Compound & Symmetry & Case & Method & Remark & Result \\
\hline
interstitial N at the coincidence interface of Si-terminated CoSi2(111) with N-terminated wurtzite AlN(000-1) & - & one solute atom per 1.10 nm², matched at 9:13 surface cells, rotated by 13.9°, AlN strained by 0.7% and 0.7% & r2SCAN & not checked against measurements; an idealized interface, with no sites tried inside the AlN & segregation energy from its most stable form, which pushes one Co off its site into an interstice, in bulk CoSi2 (negative if bound) (most stable site) -2.47 eV \\
CF2 adsorbed on hydroxylated MgO(111), with 13.1 bridging OH per nm² & - & coverage 1.09 per nm², reacted: split into CHOF (with OH from the surface, unbound) and F (on Mg), 1 C-F bond opened & ωB97M-V//r2SCAN+rVV10 & not checked against measurements; other products may be lower & reactive adsorption energy relative to the gas-phase molecule (negative = exothermic) -2.33 eV \\
wurtzite aluminum nitride & - & Si-Zr pair (SiAl–ZrAl), in its lowest form at each charge & r2SCAN & not checked against measurements & E(1+/0) - E_VBM 4.11 eV; pressure coefficient of the (+1/0) transition level relative to the valence band maximum 6 meV/GPa; d[EC − ε(+1/0)]/dP 36 meV/GPa \\
wurtzite GaN & P63mc & Os on Ga's site, in its lowest form at each charge & HSE06 & not checked against measurements & defect level E(+1/0) − Ev, hydrostatic strain with ΔV/V₀ = -1.5% 2.883 eV; defect level E(+1/0) − Ev, hydrostatic strain with ΔV/V₀ = +1.5% 2.876 eV; CTL (+1/0) referenced to the valence band edge, -2% in-plane biaxial strain on (001) 2.850 eV; CTL (+1/0) referenced to the valence band edge, +2% in-plane biaxial strain on (001) 2.728 eV; (+1/0) charge transition level above the VBM at -1% strain under uniaxial stress along [100], most favorable defect orientation 2.804 eV; (+1/0) charge transition level above the VBM at +1% strain under uniaxial stress along [100], most favorable defect orientation 2.819 eV \\
N adatom on free-standing monolayer GaS & - & - & r2SCAN+rVV10 & the same atoms are lower as another defect; such values missed their lab check & E(1+/0) - E_VBM 0.04 eV; E_CBM - E(1+/0) 2.76 eV; charge-state transition energy E(+1/0) on the absolute vacuum scale -6.45 eV; E(0/1-) - E_VBM 1.87 eV; E_CBM - E(0/1-) 0.94 eV; charge-state transition energy E(0/-1) on the absolute vacuum scale -4.63 eV \\
reaction Ni(tmeda)Cl2* → Ni(tmeda)Cl* + Cl* on Ni/Si-terminated NiSi(111) precovered with 2.6 Si per nm² & - & 1.54 nm² cell, tmeda: tetramethylethylenediamine & harmonic transition-state theory on RPBE//rev-vdW-DF2 & an adsorbed state may be short-lived; the surface itself rearranges; may be too fast, as any rise to the separated fragments isn't counted; may be bound too weakly, as this method favours another spin; further bonds break past the saddle & log10 kf(200 °C) in s⁻¹ 8.5; log10 kf(300 °C) in s⁻¹ 9.2; log10 kf(400 °C) in s⁻¹ 9.6 \\
In-Ga-Zn oxide (amorphous, 3:2:1 metal atomic ratio) & - & Ga atom (with a share of the trapped electrons; neighbours O at 1.85, 1.90 and 1.91 Å; nearest metal Ga at 2.38 Å; 1.56 Å from the defect) at an O vacancy holding one H (charge -1; as H on metal; the missing O was bonded to 2 In and 2 Ga; nearest metals Ga at 1.6 Å, Ga at 1.7 Å, In at 2.5 Å, In at 2.9 Å and In at 3.5 Å) & r2SCAN & not checked against measurements; a learned potential made the glass; metals trap two of the electrons, and in HSE06 such forms are almost never as stable as charge +1; includes a lasting rearrangement of the glass; without the cell's charged background, about 0.2 eV higher per unit of positive charge; with the core hole its sign may differ & initial-state ΔBE(Ga 1s) vs. the Ga mean in the defect-free film -0.10 eV; Ga 1s binding energy shift without final-state effects, relative to the same atom in the absence of the defect -0.21 eV \\
Si-for-C substitution in the near-interface region of the Al₂O₃/4H-SiC(0001) stack & - & 0.5 Å into the 4H-SiC from interface 2, the C face, (000-1), of 4H-SiC against Al2O3, at a site bonded to 1 O + 3 Si & HISS & one site in one model; involves a charge that breaks a bond of the interface's own; not converged with the cell's size; the same calculation in HSE06 missed its lab check & effective correlation energy U_eff at charge state 0 1.75 eV; effective correlation energy U_eff at charge state -1 -0.92 eV \\
N dangling bond plus added H (two Si back-bonds) near the Si₃N₄/Al₀.₂₅Ga₀.₇₅N polar-face interfaces & - & 5.3 Å into the amorphous Si3N4 from interface 1, the metal face, (0001), of Al0.25Ga0.75N against Si3N4 & r2SCAN & one site in one model; a lower structure may be missing; the defect moves or rebonds away from this site; not checked against measurements & H binding energy, EF at the bottom of the Al₀.₂₅Ga₀.₇₅N conduction band, reference interstitial H 5.7 Å into amorphous Si₃N₄, positive when bound 0.06 eV \\
gas-phase insertion TaH3Cp2 + SiCl2 → TaH2(SiHCl2)Cp2 & - & - & transition-state theory with Eckart tunneling on ωB97M-V//ωB97X-D3(BJ) & this method missed its lab check on rates; overstated, as the saddle lies below the reactants; may be far slower at low pressure & common logarithm of the limiting high-pressure reaction probability per collision at 100 °C -0.1; common logarithm of the limiting high-pressure reaction probability per collision at 200 °C -1.0; common logarithm of the limiting high-pressure reaction probability per collision at 300 °C -1.8; common logarithm of the limiting high-pressure reaction probability per collision at 400 °C -2.5 \\
Hf(NH₂)(HF)F₃* dissociation into Hf(NH₂)F₃* and HF* on the Hf/N-terminated HfN(100) surface & - & - & optB88-vdW//rev-vdW-DF2 & the same calculation in rev-vdW-DF2 missed its lab check; freeing the products takes more than this barrier; a reactant or product has no intact minimum & intrinsic activation energy of the surface step, from the adsorbed reactant 0.27 eV \\
slab model of the orthorhombic Pca21 Hf₀.₅Zr₀.₅O₂ (010) surface (free-standing, 2 cation layers) & - & polar axis c, Hf and Zr in alternate planes, with 2 × (O replaced by 2 F) on each face per 27 Å² cell & HSE06 on r2SCAN+rVV10 geometries & not checked against measurements; the bare film is only metastable; it may have no barrier to the lower form; only metastable & IE shift vs. bare film (from bulk Ev, avg. of both faces) 2.84 eV \\
a Si dangling bond (backed by two C and one O) near the interface of SiO2 on 3C-SiC(001) & - & 0.7 Å into the 3C-SiC from interface 1 & TASK & one site in one model; shallow levels aren't counted & stable charge with the Fermi level at the VBM of 3C-SiC 1 e; stable charge with the Fermi level at the CBM of 3C-SiC 0.00 e \\
a-InGaZnO₄ (6.9 OH/nm²) & - & band of the O-H stretch of OH bonded to two Ga (one mode per cell) at the reacting site after the step O-GaMe2* + H2O → O-GaMe(OH)* + CH4 (earlier: GaMe3 binds at O-H and loses Me as CH4), 1.2 nm² cell & PBEsol & not checked against measurements; one small patch, and a learned potential made the glass; the product may have lower forms; rough, from few k-points & infrared intensity per cell, sum of the two in-plane polarizations 22 km/mol \\
corundum-type gallium oxide & - & Co substitutional on Ga (CoGa) & r2SCAN & - & Q_Bader(Co), q = +2 1.76 e; Q_Bader(Co), q = +1 1.69 e; Q_Bader(Co), q = 0 1.50 e; Q_Bader(Co), q = -1 1.36 e \\
H-terminated Ge(111) with one H per top-layer Ge atom & - & etch step (*Ge)2GeI2 → the surface without it + GeI2(g) (GeI2 leaving; once the site has reacted with 1 HI), 1.25 nm² cell & RPBE//r2SCAN+rVV10 & r2SCAN+rVV10 missed its lab check on desorption & energy change of reaction through to fully separated products 0.32 eV \\